Calculated properties

formula  space group  case  method  computed band gap [eV]
NaBiAg₂Cl₆  #146  pressure: 6 GPa  PBEsol  2.26